Computed values

[HSE06@PBE] HfSSe [C2/m, No. 12], +0.75% [010]/[001] shear strain: calculated E_g = 1.2 eV
[GGA-PBEsol] YTiAl2O6 [R3, No. 146] (remark: doubtful: the gap is so narrow that the bands may be crossed or inverted): calculated E_g = 0.1 eV